Within r2SCAN, Cs3KH4O4 [P1] is found to have a polycrystalline shear wave velocity of 1.635 km/s and a Debye temperature from elastic constants of 208.5 K.
PtCo4Pd [P2/m] was studied in HSE06, where its theoretical Eg equals 0.00 eV.
Within PBEsol, CuAl2-type AgIn2 ((110)-plane biaxial strain: -4.5%, cell clamped out of plane) (remark: without LO-TO splitting) is found to have a highest phonon wavenumber at q = 0 (without LO–TO splitting) of 226 1/cm.
In experiments on SiO2 (amorphous, fused silica), the band gap is 9.0 eV (298 K). Within HSE06, SiO2 [P6322] is found to have a theoretical Eg of 7.30 eV.